HSE06 run on Ba₂RhZrO₆ (space group Fm-3m) finished: calculated bandgap energy = 0.54 eV
r2SCAN + SOC run on Ni6SiS2 (space group I4mm) finished: anisotropy constant K = 0.0075 MJ/m³, magnetic anisotropy ΔE = 0.0050 meV per magnetic atom
r2SCAN + SOC run on TiV₂Se₆ (space group C2/m) finished: anisotropy constant K = 0.021 MJ/m³, magnetic anisotropy ΔE = 0.013 meV per magnetic atom
r²SCAN run on ordered Ba₀.₅Ca₀.₅AuGe (space group P-3m1), 197Au Mössbauer spectrum finished: Au Mössbauer ΔE_Q = 2.95 mm/s, principal EFG component V_zz at the Au site = 27.8 ×10²¹ V/m², Au-site field-gradient asymmetry parameter = 0.00